First-principles data

r²SCAN, against HSE06's band edges gives silicon-site nickel (Ni$_{Si}$) in HP3-SiS$_2$ a defect's donor level, below the conduction-band bottom of 3.69 eV, a defect's acceptor level, above the valence-band top of 1.38 eV and a defect's deepest level, from the nearer band edge of 1.63 eV.
r²SCAN, against HSE06's band edges predicts that niobium-site scandium (Sc$_{Nb}$) in rhombohedral ordered LiTa$_{0.5}$Nb$_{0.5}$O$_3$ (space group R3, No. 146) has a defect's donor level, below the conduction-band bottom of 3.94 eV, a defect's acceptor level, above the valence-band top of 1.17 eV, a defect's deepest level, from the nearer band edge of 1.36 eV, a peak of the defect's emission of 2.35 eV and a defect's classical barrier to capture of 0.99 eV.